Simulation summary

gaseous LaH(OMe)2⁺, doublet, rearranged, cation of: hydridodimethoxolanthanum
functional: ωB97X-D3(BJ)
Hirshfeld partial charge on lanthanum: 0.93 e
Hirshfeld N$_{α}$ − N$_{β}$ for the La atom: 0.97

O adatom on the Mo(110) surface with an initial (CH$_{3}$)$_{3}$CN areal density of 1.7 nm⁻², 1.75 nm² cell
functional: RPBE//rev-vdW-DF2
remark: the same calculation in rev-vdW-DF2 missed its lab check on clean surfaces; the clean surface's cell may differ in width
change in E$_{ads}$ with respect to the pristine surface (positive = less strongly bound): -0.07 eV

intermediate of the gas-phase reaction HfCp2Cl2 + HOSiH2OSiH2OH → Hf(OSiH2OSiH2OH)CpCl2 + CpH, singlet, whose only reacting bonds are the old H-O and the new Hf-O and the new H-C; path: direct proton transfer from the second OH; second reactant: a molecular model of a pair of neighbouring silanols; surface modeled: silica
functional: r²SCAN-D4//ωB97X-D3(BJ)
remark: not checked against measurements
ΔH(298 K) relative to separated reactants: -71.0 kJ/mol

gaseous MoO2Cl2, 10 Pa in 100 Pa of N2
functional: ωB97M(2)//PBE0-D3(BJ)
remark: not checked against measurements
log₁₀ of the equilibrium monomer fraction on a formula-unit basis at 100 °C: 0.0
log₁₀ of the equilibrium monomer fraction on a formula-unit basis at 200 °C: 0.0
log₁₀ of the equilibrium monomer fraction on a formula-unit basis at 300 °C: 0.0
log₁₀ of the equilibrium monomer fraction on a formula-unit basis at 400 °C: 0.0

addition reaction OsO$_{4}$ + HCHO → OsO$_{2}$(HCOO)(OH) in the gas phase
functional: transition-state theory with Eckart tunneling on ωB97M-V//ωB97X-D3(BJ)
remark: not checked against measurements; may be far slower at low pressure
log10 rate constant (cm3 molecule-1 s-1, 100 °C, high-P limit): -28.0
log10 rate constant (cm3 molecule-1 s-1, 200 °C, high-P limit): -24.9
log10 rate constant (cm3 molecule-1 s-1, 300 °C, high-P limit): -22.8
log10 rate constant (cm3 molecule-1 s-1, 400 °C, high-P limit): -21.3

zinc-blende SiGe, Si interstitial (Si$_\text{i}$), an ordered alloy, net spin 1 μB at charge +1 and 0 μB at charge 0
functional: HSE06
remark: one charge is never the lowest (negative U); one vibration describes it poorly; from an extrapolated curve; such barriers missed their lab check, and real ones can be far lower
ΔE$_{b}$ for electron capture, q = +1 (classical, from potential energy curves along the configuration coordinate): 0.48 eV

amorphous SiO2 with 4.1 OH per nm², etch step (*O)3SiF + PF5(g) → (*O)2SiF2 + *OPF4 (PF5 breaking the Si-O back bond), at the Si that starts bonded to F at 1.56, O at 1.61, O at 1.62 and O at 1.63 Å, whose 1.61 Å bond breaks, 1.45 nm² cell
functional: r²SCAN+rVV10
remark: one patch of a glass that a learned potential made; one site of one small amorphous model; the surface is metastable, as it has a lower form; so low a frequency is only rough
lower bound on the imaginary frequency of the transition state: 47 1/cm

surface reaction CNH(ads) → NH(ads) + C(ads) on Si-terminated PtSi(011) (lattice constants b < a < c)
functional: rev-vdW-DF2
remark: not checked against measurements; the surface itself rearranges
ΔE$_{rxn}$ (species adsorbed separately): 0.92 eV